Computed values

| Compound | Space group | Case | Theory | Result |
|---|---|---|---|---|
| LiFeS2O8 | C2/m | at 4 GPa | GGA-PBEsol | longest S–X distance (X = first-shell neighbor) 1.501 angstrom; volume strain ε_V -10.15 % |
| Cd3STe2 | No. 8 | ε_biax = +1.2% in the (001) plane | r²SCAN | longest S–X distance (X = first-shell neighbor) 2.655 angstrom; out-of-plane strain normal to (001) -1.070 % |
| Ge4SSe2Te | Pm | -0.75% uniaxial strain along [010] | rev-vdW-DF2 | longest S–X distance (X = first-shell neighbor) 2.517 angstrom; average transverse strain 0.323 % |
| ordered Mg0.625Cd0.375S | No. 16 | under uniaxial strain of +0.5% in the [100] direction | GGA-PBEsol | longest S–X distance (X = first-shell neighbor) 2.525 angstrom; average transverse strain -0.208 % |
| Cd3HgSTe3 | No. 6 | ε_biax = +0.5% in the (100) plane | GGA-PBEsol | longest S–X distance (X = first-shell neighbor) 2.651 angstrom; out-of-plane strain normal to (100) -0.392 % |
| Hf3S4Se2 | Cm | +0.5% biaxial strain in the (010) plane | PBE+D3(BJ) | longest S–X distance (X = first-shell neighbor) 2.548 angstrom; out-of-plane strain normal to (010) -0.119 % |
| TiSO5 | No. 62 | ε_biax = -1.6% in the (100) plane | GGA-PBE | longest S–X distance (X = first-shell neighbor) 1.483 angstrom; out-of-plane strain normal to (100) 1.109 % |
| In2GaAlS5O | No. 8 | under uniaxial strain of -3.6% in the [010] direction | r²SCAN | longest S–X distance (X = first-shell neighbor) 2.815 angstrom; average transverse strain 0.847 % |
| Nb3V3S8 | No. 6 | ε_biax = +1.2% in the (100) plane | GGA-PBEsol | longest S–X distance (X = first-shell neighbor) 2.642 angstrom; out-of-plane strain normal to (100) -1.004 % |
| HfSnS4 | No. 65 | ε_biax = -0.75% in the (001) plane | GGA-PBEsol | longest S–X distance (X = first-shell neighbor) 2.619 angstrom; out-of-plane strain normal to (001) 0.641 % |
| MnS | No. 36 | under uniaxial strain of -0.75% in the [100] direction | GGA-PBE | longest S–X distance (X = first-shell neighbor) 2.380 angstrom; average transverse strain 0.248 % |
| Ta2WS6 | No. 8 | ε_biax = -1% in the (001) plane | PBE+D3(BJ) | longest S–X distance (X = first-shell neighbor) 2.452 angstrom; out-of-plane strain normal to (001) 0.260 % |